{"compound": "tetragonal CuAl2", "space_group": "I4/mcm", "system": "Sb randomly substituted for Al, c = 11.9/100 per lattice site, or 18% relative to Al sites only", "method": "DFT-PBEsol", "remark": "not fully relaxed", "typical Sb–Sb nearest-neighbor distance [angstrom]": 3.26, "typical interatomic distance from antimony to the closest copper atom [angstrom]": 2.64, "typical interatomic distance from antimony to the closest aluminum atom [angstrom]": 2.83, "typical Cu–Cu nearest-neighbor distance [angstrom]": 2.48, "typical interatomic distance from copper to the closest aluminum atom [angstrom]": 2.53, "typical Al–Al nearest-neighbor distance [angstrom]": 2.75}